Formula; Space group; System; Theory; Remark; Result
HfO2; Pca21; Al on Hf's site next to Sc on Hf's site, charge -1, spin 1/2, about C1 symmetry, nucleus: O with 1 Al at 1.91 Å, 1 Hf at 2.29 Å and 1 Sc at 2.57 Å, with the most spin; r2SCAN on HSE06 geometries; "this charge is never the stable one; the electron may be partly the host's own; in a test radical the isotropic part was over 25% off the all-electron value"; "¹⁷O isotropic hyperfine coupling constant -90.6 MHz; ¹⁷O anisotropic HFCC A_aniso (A∥ = A_iso + 2A_aniso) -109 MHz"
monoclinic zirconium dioxide; P21/c, #14; (F_O + Ge_Zr) complex, charge 0, spin 1/2, on the O site with 3 Zr at a mean 2.09 Å, about C1 symmetry, nucleus: O with 3 Zr at 2.11 to 2.19 Å, 2.43 Å from the atom with the most spin; HSE; this charge is never the stable one; "¹⁷O isotropic hyperfine coupling constant -33.2 MHz; ¹⁷O anisotropic HFCC A_aniso (A∥ = A_iso + 2A_aniso) -7.68 MHz; electric quadrupole interaction constant eQV_zz/h of O-17 -0.32 MHz; electric field gradient asymmetry parameter 0.74; Voronoi spin population of the atom 0.057 electrons; atomic s spin population ρs (PAW sphere) 0.004 electrons"
α-aluminum oxide; R-3c, #167; (Mg_Al + Si_Al) complex, charge -1, spin 1/2, about C1 symmetry, nucleus: O with 3 Al at 1.79 to 1.92 Å, 2.32 Å from the atom with the most spin; HSE; this charge is never the stable one; "¹⁷O isotropic hyperfine coupling constant -91.1 MHz; ¹⁷O anisotropic HFCC A_aniso (A∥ = A_iso + 2A_aniso) -11.2 MHz; electric quadrupole interaction constant eQV_zz/h of O-17 2.37 MHz; electric field gradient asymmetry parameter 0.65; Voronoi spin population of the atom 0.081 electrons; atomic s spin population ρs (PAW sphere) 0.010 electrons"
HZO (HfZrO4); Pc, #7; (La_Hf + La_Zr) complex, polar orthorhombic phase, Hf and Zr in alternate (001) planes, charge -1, spin 1/2, about C1 symmetry, nucleus: O with 2 Hf at 2.07 to 2.11 Å and 1 Zr at 2.16 Å, 2.68 Å from the atom with the most spin; r2SCAN on HSE06 geometries; "this charge is never the stable one; the defect's images may have set the spin's place; in a test radical the isotropic part was over 25% off the all-electron value"; "¹⁷O isotropic hyperfine coupling constant -8.97 MHz; ¹⁷O anisotropic HFCC A_aniso (A∥ = A_iso + 2A_aniso) -8.59 MHz"
hafnium silicate (HfSiO4); I41/amd, #141; Ni_Hf, charge -1, spin 3/2, about Cs symmetry, nucleus: O with 1 Si at 1.62 Å, 1 Hf at 2.10 Å and 1 Ni at 2.13 Å, 2.13 Å from the atom with the most spin, mean of 2 alike; PBEsol on HSE06 geometries; -; "¹⁷O isotropic hyperfine coupling constant -16.3 MHz; ¹⁷O anisotropic HFCC A_aniso (A∥ = A_iso + 2A_aniso) -9.81 MHz; electric quadrupole interaction constant eQV_zz/h of O-17 3.97 MHz; Voronoi spin population of the atom 0.173 electrons"
MgO; Fm-3m; Ga on Mg's site next to Na on Mg's site, charge -1, spin 1/2, about C2v symmetry, nucleus: O with 5 Mg at 2.03 to 2.10 Å and 1 Ga at 2.29 Å, 2.29 Å from the atom with the most spin, mean of 2 alike; PBEsol on HSE06 geometries; this charge is never the stable one; "¹⁷O isotropic hyperfine coupling constant -105 MHz; ¹⁷O anisotropic HFCC A_aniso (A∥ = A_iso + 2A_aniso) -9.28 MHz; electric quadrupole interaction constant eQV_zz/h of O-17 -0.92 MHz; Voronoi spin population of the atom 0.071 electrons"